Pb$_{2}$Mg$_{2}$Se$_{3}$Te (P1, #1), (010) surface, t$_{film}$ = 8.3 Å | MS1 | ionization potential (IP): 4.89 eV
TlAt (Fm-3m, #225), (001) surface, t$_{film}$ = 7.0 Å | DFT (LDA) (remark: doubtful: the k-points may have missed a band edge, or a crossing of bands) | ionization potential (IP): 5.47 eV
VScO$_{4}$ (P2/c, #13), (010) surface, t$_{film}$ = 5.2 Å | DFT-r2SCAN | ionization potential (IP): 8.09 eV
Pb3Sn2Se5 (Immm), (010) surface, 9.1 Å film | GAM | ionization potential (IP): 4.19 eV
Pt$_{2}$SnSe$_{6}$, two-dimensional crystal | revTPSS | ionization potential (IP): 5.91 eV
Ag$_{2}$SrS$_{2}$ (P-3m1, #164), (0001) surface, t$_{film}$ = 6.9 Å | LAK | ionization potential (IP): 4.63 eV
Al$_{2}$AsSb (Pmc2$_{1}$, #26), (010) surface, t$_{film}$ = 14.4 Å | DFT-r2SCAN | ionization potential (IP): 4.99 eV
Ba$_{4}$SSe$_{3}$ (R-3m, #166), (11-20) surface, t$_{film}$ = 4.6 Å | HISS | ionization potential (IP): 5.01 eV
CaBa$_{2}$TeO$_{6}$, film, in (110) orientation,, ~12 Å thick, outermost O replaced by Se | DFT-PBEsol | ionization potential (IP): 4.83 eV
InSnAuSe$_{3}$ (Cmcm, #63), (010) surface, t$_{film}$ = 13.9 Å | DFT-r2SCAN | ionization potential (IP): 5.13 eV
InSbSe2 (R-3m), (10-10) surface, 12.0 Å film | TASK | ionization potential (IP): 4.37 eV
BiScO$_{3}$ (Pnma, #62), (100) surface, t$_{film}$ = 5.8 Å | DFT-PBEsol | ionization potential (IP): 5.45 eV